[r2SCAN meta-GGA] La2Zn2Ge (C2/m): E_f = -0.54 eV per atom
[r2SCAN meta-GGA] La4Ni3Pt (Pmm2): bulk elastic modulus = 63 GPa
[r2SCAN meta-GGA] TiRaSi₂O₇ (No. 2): energy above the convex hull = 14 meV per atom, crystal binding energy relative to isolated atoms = 6.42 eV per atom, density ρ = 4.84 g cm⁻³, energy of formation including the spin-orbit interaction = -3.201 eV per atom
[r2SCAN meta-GGA] Cu₃Pb₂B₄O₁₁ (No. 13): electron effective mass = 40.00 m₀
[r2SCAN meta-GGA] InTi₄SbN₂ (No. 187), recoil-free γ-ray resonance absorption by antimony-121: Sb Mössbauer shift δ (w.r.t. InSb) = 0.33 mm/s, Sb quadrupole interaction eQV_zz = 8.78 mm/s, Vzz at the Sb nucleus = -20.0 ×10²¹ V/m², asymmetry parameter η of the Sb EFG tensor = 0.00
[r2SCAN meta-GGA] AlNi₃Y₃ (No. 63) (remark: metallic, and in good metals electrons carry most of the heat): K/μ = 3.92, longitudinal acoustic velocity = 4.54 km/s, transverse acoustic velocity = 1.98 km/s, mean acoustic wave velocity = 2.24 km/s, TD = 249 K, theoretical minimum κL = 0.66 W/(m K)
[r²SCAN+rVV10] TlRbB₂Cl₈ (No. 147): shortest B–Cl distance = 1.85 Å, shortest Rb–Cl distance = 3.26 Å, shortest Tl–Cl distance = 3.50 Å
[r2SCAN meta-GGA] Ti₄Eu₃NaO₁₂ (No. 6): magnetization M = 1.00 μB/atom